DFT results

r²SCAN + transition-state theory with r²SCAN vibrations gives orthorhombic Al1 Cu3 (space group Pmmn, no. 59) (off-stoichiometric with 0.2 at% extra Cu, axes chosen so that a < b) (remark: this method missed its lab check on diffusion in compounds; leaves out a mechanism that could be faster; a lower path may exist) an activation energy for net-transport (not tracer) diffusion of Al along the a axis at 300 °C of 2.37 eV, a log₁₀ of the a-axis Al diffusivity for net mass transport (not the tracer diffusivity) in cm²/s at 100 °C of -31.7, a log₁₀ of the a-axis Al diffusivity for net mass transport (not the tracer diffusivity) in cm²/s at 300 °C of -21.6, a log₁₀ of the a-axis Al diffusivity for net mass transport (not the tracer diffusivity) in cm²/s at 400 °C of -18.4, a D$_{0}$ of Al along the a axis for net transport (not tracer diffusion) of 0.2 cm²/s and an activation volume of the non-tracer, net-transport diffusivity of Al in the [100] direction of 0.93 atomic volumes.

RPBE + transition-state theory with r²SCAN vibrations predicts that hexagonal Al5 W1 (space group P6$_{3}$22, no. 182) (0.2 at% Al above stoichiometry) (remark: the same calculation in r2SCAN missed its lab check on diffusion in compounds; a lower path may exist) has a diffusion activation energy Q of Al in the c direction at 300 °C (net atomic transport, not tracer) of 2.20 eV, a log10 of the mass-transport (non-tracer) diffusion coefficient of Al along the c axis in cm²/s at 100 °C of -30.3, a log10 of the mass-transport (non-tracer) diffusion coefficient of Al along the c axis in cm²/s at 300 °C of -19.9 and a log10 of the mass-transport (non-tracer) diffusion coefficient of Al along the c axis in cm²/s at 400 °C of -17.1.

r²SCAN + transition-state theory with r²SCAN vibrations gives tetragonal Al3 Ti1 (space group I4/mmm, no. 139) (D0_22 structure, 0.2 at.% excess Al) (remark: this method missed its lab check on diffusion in compounds; a lower path may exist) a diffusion activation energy Q of Al in the c direction at 300 °C (net atomic transport, not tracer) of 3.55 eV, a log10 of the mass-transport (non-tracer) diffusion coefficient of Al along the c axis in cm²/s at 100 °C of -48.6, a log10 of the mass-transport (non-tracer) diffusion coefficient of Al along the c axis in cm²/s at 300 °C of -31.9, a log10 of the mass-transport (non-tracer) diffusion coefficient of Al along the c axis in cm²/s at 400 °C of -27.2, a c-axis diffusion prefactor D$_{0}$ for net mass transport of Al (non-tracer) of 0.2 cm²/s and an activation volume ΔV* of the net-transport diffusion coefficient of Al along c (not the tracer coefficient) of 0.68 atomic volumes.

r²SCAN + transition-state theory with r²SCAN vibrations predicts that Al5Mo (space group R-3c) (0.2 at.% excess Al) (remark: this method missed its lab check on diffusion in compounds; a lower path may exist) has an Arrhenius activation energy of the basal-plane mass-transport diffusion coefficient of Al (not the tracer coefficient) at 300 °C of 1.60 eV, a log10 of the mass-transport (not tracer) diffusion coefficient of Al in cm²/s at 100 °C in the basal plane of -23.0, a log10 of the mass-transport (not tracer) diffusion coefficient of Al in cm²/s at 300 °C in the basal plane of -15.5, a log10 of the mass-transport (not tracer) diffusion coefficient of Al in cm²/s at 400 °C in the basal plane of -13.4, a D$_{0}$ of Al for net transport (not tracer), ⟂ c of 0.04 cm²/s and an activation volume of the non-tracer, net-transport diffusivity of Al within the ab plane of 0.89 atomic volumes.

RPBE + transition-state theory with r²SCAN vibrations gives monoclinic Al1 Cu1 (space group C2/m, no. 12) (0.2 at.% excess Al, monoclinic angle β = 125°) (remark: the same calculation in r2SCAN missed its lab check on diffusion in compounds; leaves out a mechanism that could be faster; a lower path may exist) a local Arrhenius slope at 300 °C, as an activation energy, of the net-transport (not tracer) diffusivity of Al in the b direction of 1.31 eV, a log10 D_Al (cm²/s) at 100 °C, ∥ b, net transport, not tracer of -20.0, a log10 D_Al (cm²/s) at 300 °C, ∥ b, net transport, not tracer of -13.9 and a log10 D_Al (cm²/s) at 400 °C, ∥ b, net transport, not tracer of -12.1.

r²SCAN + transition-state theory with r²SCAN vibrations predicts that cubic Al1 Sc1 (space group Pm-3m, no. 221) (0.2 at% Sc above stoichiometry) (remark: this method missed its lab check on diffusion in compounds; a lower path may exist) has an activation energy for net-transport (not tracer) diffusion of Al at 300 °C of 2.47 eV, a log10 of the mass-transport (non-tracer) diffusion coefficient of Al in cm²/s at 100 °C of -34.5, a log10 of the mass-transport (non-tracer) diffusion coefficient of Al in cm²/s at 300 °C of -23.2, a log10 of the mass-transport (non-tracer) diffusion coefficient of Al in cm²/s at 400 °C of -20.0, a pre-exponential factor of the net-transport (not tracer) diffusion coefficient of Al of 0.03 cm²/s and a diffusion activation volume of Al, net mass transport rather than tracer of 0.88 atomic volumes.

r²SCAN + transition-state theory with r²SCAN vibrations gives tetragonal Al2 Cu1 (space group I4/mcm, no. 140) (ideal stoichiometry) (remark: this method missed its lab check on diffusion in compounds; a lower path may exist) a diffusion activation energy Q of Al in the c direction at 300 °C (net atomic transport, not tracer) of 1.79 eV, a log10 of the mass-transport (non-tracer) diffusion coefficient of Al along the c axis in cm²/s at 100 °C of -25.7, a log10 of the mass-transport (non-tracer) diffusion coefficient of Al along the c axis in cm²/s at 300 °C of -17.3, a log10 of the mass-transport (non-tracer) diffusion coefficient of Al along the c axis in cm²/s at 400 °C of -15.0, a c-axis diffusion prefactor D$_{0}$ for net mass transport of Al (non-tracer) of 0.03 cm²/s and an activation volume ΔV* of the net-transport diffusion coefficient of Al along c (not the tracer coefficient) of 1.12 atomic volumes.

RPBE + transition-state theory with r²SCAN vibrations predicts that cubic Al1 Pt1 (space group P2$_{1}$3, no. 198) (0.2 at% Pt above stoichiometry) (remark: the same calculation in r2SCAN missed its lab check on diffusion in compounds; a lower path may exist) has an activation energy for net-transport (not tracer) diffusion of Al at 300 °C of 1.73 eV, a log10 of the mass-transport (non-tracer) diffusion coefficient of Al in cm²/s at 100 °C of -25.9, a log10 of the mass-transport (non-tracer) diffusion coefficient of Al in cm²/s at 300 °C of -17.8 and a log10 of the mass-transport (non-tracer) diffusion coefficient of Al in cm²/s at 400 °C of -15.6.

r²SCAN + transition-state theory with r²SCAN vibrations gives cubic Al2 Sc1 (space group Fd-3m, no. 227) (0.2 at% Al above stoichiometry) (remark: this method missed its lab check on diffusion in compounds; a lower path may exist) an activation energy for net-transport (not tracer) diffusion of Al at 300 °C of 2.74 eV, a log10 of the mass-transport (non-tracer) diffusion coefficient of Al in cm²/s at 100 °C of -36.1, a log10 of the mass-transport (non-tracer) diffusion coefficient of Al in cm²/s at 300 °C of -24.2, a log10 of the mass-transport (non-tracer) diffusion coefficient of Al in cm²/s at 400 °C of -20.6, a pre-exponential factor of the net-transport (not tracer) diffusion coefficient of Al of 0.8 cm²/s and a diffusion activation volume of Al, net mass transport rather than tracer of 0.76 atomic volumes.

r²SCAN + transition-state theory with r²SCAN vibrations predicts that cubic Al3 Lu1 (space group Pm-3m, no. 221) (ideal stoichiometry) (remark: this method missed its lab check on diffusion in compounds; a lower path may exist) has an activation energy for net-transport (not tracer) diffusion of Al at 300 °C of 2.15 eV, a log10 of the mass-transport (non-tracer) diffusion coefficient of Al in cm²/s at 100 °C of -29.2, a log10 of the mass-transport (non-tracer) diffusion coefficient of Al in cm²/s at 300 °C of -19.1, a log10 of the mass-transport (non-tracer) diffusion coefficient of Al in cm²/s at 400 °C of -16.3, a pre-exponential factor of the net-transport (not tracer) diffusion coefficient of Al of 0.6 cm²/s and a diffusion activation volume of Al, net mass transport rather than tracer of 0.48 atomic volumes.

RPBE + transition-state theory with r²SCAN vibrations predicts that orthorhombic Al1 Zr1 (space group Cmcm, no. 63) (0.2 at% Al above stoichiometry) (remark: the same calculation in r2SCAN missed its lab check on diffusion in compounds; a lower path may exist) has a diffusion activation energy Q of Al in the c direction at 300 °C (net atomic transport, not tracer) of 3.18 eV, a log10 of the mass-transport (non-tracer) diffusion coefficient of Al along the c axis in cm²/s at 100 °C of -44.4, a log10 of the mass-transport (non-tracer) diffusion coefficient of Al along the c axis in cm²/s at 300 °C of -29.5 and a log10 of the mass-transport (non-tracer) diffusion coefficient of Al along the c axis in cm²/s at 400 °C of -25.4.

r²SCAN + transition-state theory with r²SCAN vibrations gives trigonal Al3 Ni2 (space group P-3m1, no. 164) (0.2 at% Al above stoichiometry) (remark: this method missed its lab check on diffusion in compounds; leaves out a mechanism that could be faster; a lower path may exist) a diffusion activation energy Q of Al in the c direction at 300 °C (net atomic transport, not tracer) of 3.00 eV, a log10 of the mass-transport (non-tracer) diffusion coefficient of Al along the c axis in cm²/s at 100 °C of -45.4, a log10 of the mass-transport (non-tracer) diffusion coefficient of Al along the c axis in cm²/s at 300 °C of -31.2, a log10 of the mass-transport (non-tracer) diffusion coefficient of Al along the c axis in cm²/s at 400 °C of -27.3, a c-axis diffusion prefactor D$_{0}$ for net mass transport of Al (non-tracer) of 1e-05 cm²/s and an activation volume ΔV* of the net-transport diffusion coefficient of Al along c (not the tracer coefficient) of 0.78 atomic volumes.

r²SCAN + transition-state theory with r²SCAN vibrations gives cubic Al1 Ni1 (space group Pm-3m, no. 221) (ideal stoichiometry) (remark: this method missed its lab check on diffusion in compounds; a lower path may exist) an activation energy for net-transport (not tracer) diffusion of Al at 300 °C of 3.39 eV, a log10 of the mass-transport (non-tracer) diffusion coefficient of Al in cm²/s at 100 °C of -46.6, a log10 of the mass-transport (non-tracer) diffusion coefficient of Al in cm²/s at 300 °C of -30.6, a log10 of the mass-transport (non-tracer) diffusion coefficient of Al in cm²/s at 400 °C of -26.2, a pre-exponential factor of the net-transport (not tracer) diffusion coefficient of Al of 0.1 cm²/s and a diffusion activation volume of Al, net mass transport rather than tracer of 1.31 atomic volumes.

r²SCAN + transition-state theory with r²SCAN vibrations predicts that orthorhombic Al3 Ni1 (space group Pnma, no. 62) (ideal stoichiometry) (remark: this method missed its lab check on diffusion in compounds; leaves out a mechanism that could be faster; a lower path may exist) has a local Arrhenius slope at 300 °C, as an activation energy, of the net-transport (not tracer) diffusivity of Al in the b direction of 2.08 eV, a log10 D_Al (cm²/s) at 100 °C, ∥ b, net transport, not tracer of -29.5, a log10 D_Al (cm²/s) at 300 °C, ∥ b, net transport, not tracer of -19.7, a log10 D_Al (cm²/s) at 400 °C, ∥ b, net transport, not tracer of -17.0, a pre-exponential D$_{0}$ for net mass transport of Al along [010], non-tracer of 0.04 cm²/s and an activation volume for net-transport (non-tracer) diffusion of Al along the b axis of 1.12 atomic volumes.

PBEsol + transition-state theory with r²SCAN vibrations predicts that monoclinic Al1 Au1 (space group P2$_{1}$/m, no. 11) (0.2 at.% excess Au, monoclinic angle β = 92°) (remark: the same calculation in r2SCAN missed its lab check on diffusion in compounds; a lower path may exist) has a local Arrhenius slope at 300 °C, as an activation energy, of the net-transport (not tracer) diffusivity of Al in the b direction of 1.18 eV, a log10 D_Al (cm²/s) at 100 °C, ∥ b, net transport, not tracer of -18.7, a log10 D_Al (cm²/s) at 300 °C, ∥ b, net transport, not tracer of -13.3 and a log10 D_Al (cm²/s) at 400 °C, ∥ b, net transport, not tracer of -11.7.

RPBE + transition-state theory with r²SCAN vibrations gives hexagonal Al3 Zr4 (space group P6/mmm, no. 191) (0.2 at% Zr above stoichiometry) (remark: the same calculation in r2SCAN missed its lab check on diffusion in compounds; leaves out a mechanism that could be faster; a lower path may exist) an Arrhenius activation energy of the basal-plane mass-transport diffusion coefficient of Al (not the tracer coefficient) at 300 °C of 2.12 eV, a log10 of the mass-transport (not tracer) diffusion coefficient of Al in cm²/s at 100 °C in the basal plane of -32.1, a log10 of the mass-transport (not tracer) diffusion coefficient of Al in cm²/s at 300 °C in the basal plane of -22.1 and a log10 of the mass-transport (not tracer) diffusion coefficient of Al in cm²/s at 400 °C in the basal plane of -19.3.